scalar-relativistic r2SCAN predicts that a single gas-phase pair of neutral Rb and Zr atoms (Φ = V/V$_C$, with V$_C$ the bare-nucleus Coulomb repulsion, lowest electronic state found) (remark: not checked against measurements; r2SCAN's free Zr atom has a configuration that isn't the lowest in CCSD(T)) has a screening function (1.1 Å apart) of 0.00705, a screening function (1.2 Å apart) of 0.00523, a screening function (1.3 Å apart) of 0.00387, a screening function (1.4 Å apart) of 0.00287, a screening function (1.5 Å apart) of 0.00213 and a screening function (1.6 Å apart) of 0.00156.